DFT results

At the r2SCAN level, TaRuAs (P-6m2) shows an ε″ (interband, 0.5 eV) of 61, an ε″ (interband, 0.75 eV) of 40, an ε″ (interband, 1 eV) of 28, an ε″ (interband, 1.25 eV) of 26, an ε″ (interband, 1.5 eV) of 26 and an ε″ (interband, 2 eV) of 19.
According to r2SCAN, Rh2HfSc (P4/mmm) has an ε″ (interband, 3 eV) of 7.4 and an ε″ (interband, 5 eV) of 13.
At the r2SCAN level, InNi2Nb2 (P42/mnm) shows an ε″ (interband, 0.5 eV) of 78, an ε″ (interband, 0.75 eV) of 54, an ε″ (interband, 1 eV) of 52, an ε″ (interband, 1.25 eV) of 41, an ε″ (interband, 1.5 eV) of 32 and an ε″ (interband, 2 eV) of 29.
At the r2SCAN level, Bi2Pt7PdP2 (I4/mmm) shows an ε″ (interband, 3 eV) of 13 and an ε″ (interband, 5 eV) of 5.8.